CdZn5O6 (Cm) was studied in DFT (PBE), where its volume equals 13.1 Å³ per atom.

Within r2SCAN+D3(BJ)-ATM, In3GaO6 (R-3) (R-3 order with 50% unlike pairs) is found to have a volume of 11.9 Å³ per atom.

Na4IrO4 (I4/m) (P = 10 GPa) was studied in DFT (PBEsol), where its change in volume equals -12.03 %.

Experimentally, unstrained HfNCl (β, R-3m) has a band gap of 3.5 eV (indirect, approximate). HfNCl (R-3m) (+0.5% (0001) biaxial strain) was studied in r2SCAN+rVV10, where its calculated band gap equals 2.47 eV.